Simulation summary

amorphous Al₂O₃ with 7.2 OH groups/nm², Al atom (bonded to 2 C and Cl, and to O of the surface) of intact adsorbed AlMe2Cl, adsorption density 0.90 nm⁻² / HSE06 ΔSCF on r2SCAN+rVV10 geometries (remark: its lab check passed, but had no case like this; one small patch, and a learned potential made the glass; the surface is metastable, as it has a lower form; a bond of the surface opens) / aluminum 2p3/2 core-electron binding energy shift (ΔCEBE) from the same level in the substrate -0.74 eV